## CoTeI, neutral I vacancy in a sheet, 36-atom cell
r²SCAN results
geometric thickness (center to center of the outermost atoms): 5.888 Å
average nearest-neighbor outward relaxation at the defect site: 0.127 Å
maximum host-atom displacement: 0.130 Å

## cubic copper(I) tetracyanoborate (P-43m)
DD-PBE0 results
theoretical largest energy gap near the Fermi level: 6.199 eV
theoretical energy gap between occupied and unoccupied states: 6.199 eV